{"compound": "N on O's site in a stack of orthorhombic Hf0.5Zr0.5O2 between TiN(111) electrodes", "system": "1.4 Å from the electrode's outer plane at interface 2, at a site bonded to 2 Hf + 3 Ti, 6.3×10¹³ per cm²", "method": "DFT (PBEsol)", "remark": "one site in one model; the oxide holds a little charge at the Fermi level; only its sign was checked against measurements", "shift of the metal/oxide barrier for electrons (positive toward higher effective work function) [eV]": 0.04}
{"compound": "Al-for-N substitution in a monoclinic HfO2(010) stack with TiN(001) electrodes on both sides and 3.7 extra O per nm²", "system": "2.4 Å from the outermost electrode plane at interface 1, site bonded to 5 Ti, 9.4×10¹³ cm⁻²", "method": "DFT (PBEsol)", "remark": "one site in one model; the defect moves or rebonds away from this site; includes a wider rearrangement of the stack; only its sign was checked against measurements", "shift of the metal/oxide barrier for electrons (positive toward higher effective work function) [eV]": -0.03}
{"compound": "Ta vacancy in a stack of amorphous Al2O3 between TaN(001) electrodes with 4.8 more O per nm²", "system": "electrode surface layer at interface 1, local coordination 5×N + 1×O, areal concentration 8.0×10¹³ cm⁻²", "method": "LAK", "remark": "one site in one model; only its sign was checked against measurements", "shift of the metal/oxide barrier for electrons (positive toward higher effective work function) [eV]": 0.23}
{"compound": "Y on Al's site in a stack of amorphous Al2O3 between Mo(110) electrodes with 6.2 more O per nm²", "system": "2.4 Å from the electrode's outer plane at interface 1, at a site bonded to 5 O, 8.9×10¹³ per cm²", "method": "LAK", "remark": "one site in one model; only its sign was checked against measurements", "shift of the metal/oxide barrier for electrons (positive toward higher effective work function) [eV]": 0.04}
{"compound": "TiN(001)/m-ZrO2(010)/TiN(001) stack with 5.5 excess O nm⁻² and an interstitial H", "system": "embedded 3.3 Å in the electrode at interface 1, 9.2×10¹³ cm⁻²", "method": "LAK", "remark": "one site in one model; only metastable here; only its sign was checked against measurements", "shift of the metal/oxide barrier for electrons (positive toward higher effective work function) [eV]": 0.01}
{"compound": "substitutional La at the Hf site in an amorphous HfO2 stack between Ti3AlC(001) electrodes", "system": "N = 7.2×10¹³ cm⁻², 2.7 Å from the electrode's outermost plane at interface 1, site with 1 Al and 5 O bonds", "method": "r2SCAN meta-GGA", "remark": "one site in one model; the oxide holds a little charge at the Fermi level; only its sign was checked against measurements", "shift of the metal/oxide barrier for electrons (positive toward higher effective work function) [eV]": 0.11}
{"compound": "interstitial H in a heterostructure of amorphous Al2O3 between TiN(001) electrodes", "system": "embedded 3.6 Å in the electrode at interface 2, 8.6×10¹³ cm⁻²", "method": "r2SCAN meta-GGA", "remark": "one site in one model; only its sign was checked against measurements", "shift of the metal/oxide barrier for electrons (positive toward higher effective work function) [eV]": 0.02}
{"compound": "single missing O atom in a stack of amorphous HfO2 between two Ru(0001) electrodes", "system": "N = 10.5×10¹³ cm⁻², 2.2 Å from the electrode's outermost plane at interface 1, site with 3 Hf and 1 Ru bonds", "method": "LAK", "remark": "one site in one model; includes a wider rearrangement of the stack; only its sign was checked against measurements", "shift of the metal/oxide barrier for electrons (positive toward higher effective work function) [eV]": -0.22}
{"compound": "V_O in an Mo(110)/a-SiO2/Mo(110) stack with 1.8 extra O atoms per nm²", "system": "N = 8.9×10¹³ cm⁻², 1.7 Å from the electrode's outermost plane at interface 1, site with 2 Mo and 1 Si bonds", "method": "DFT (PBEsol)", "remark": "one site in one model; only metastable here; includes a wider rearrangement of the stack; only its sign was checked against measurements", "shift of the metal/oxide barrier for electrons (positive toward higher effective work function) [eV]": 0.14}
{"compound": "H on O's site in a stack of monoclinic HfO2(010) between W(110) electrodes", "system": "N = 9.4×10¹³ cm⁻², 1.5 Å from the electrode's outermost plane at interface 1, site with 1 Hf and 2 W bonds", "method": "DFT (PBEsol)", "remark": "one site in one model; includes another atom's leaving its site; only its sign was checked against measurements", "shift of the metal/oxide barrier for electrons (positive toward higher effective work function) [eV]": 0.00}
{"compound": "Al_Hf in a stack of (001)-oriented m-HfO2 between (001)-oriented TaN electrodes", "system": "3.2 Å from the electrode's outer plane at interface 1, in the monoclinic HfO2, at a site bonded to 1 N + 6 O, 7.5×10¹³ per cm²", "method": "DFT (PBEsol)", "remark": "one site in one model; the defect moves or rebonds away from this site; includes another atom's leaving its site; includes a wider rearrangement of the stack; only its sign was checked against measurements", "shift of the metal/oxide barrier for electrons (positive toward higher effective work function) [eV]": 0.11}
{"compound": "N vacancy in a sandwich of amorphous Ta2O5 between TiN(001) electrodes", "system": "4.2 Å deep in the electrode from interface 1, site with 6 Ti nearest neighbours, areal density 8.6×10¹³ cm⁻²", "method": "r2SCAN meta-GGA", "remark": "one site in one model; the oxide holds a little charge at the Fermi level; only its sign was checked against measurements", "shift of the metal/oxide barrier for electrons (positive toward higher effective work function) [eV]": 0.00}
{"compound": "O vacancy in an Mo(110)-electrode stack of (010) m-HfO2 holding 5.6 more O per nm²", "system": "N = 9.4×10¹³ cm⁻², 1.7 Å from the electrode's outermost plane at interface 2, site with 2 Hf and 2 Mo bonds", "method": "DFT (PBEsol)", "remark": "one site in one model; only its sign was checked against measurements", "shift of the metal/oxide barrier for electrons (positive toward higher effective work function) [eV]": -0.05}
{"compound": "interstitial hydrogen atom in a metal–insulator–metal structure of orthorhombic Hf0.5Zr0.5O2 and W(001) electrodes", "system": "embedded 3.0 Å in the electrode at interface 1, 7.5×10¹³ cm⁻²", "method": "LAK", "remark": "one site in one model; only its sign was checked against measurements", "shift of the metal/oxide barrier for electrons (positive toward higher effective work function) [eV]": 0.00}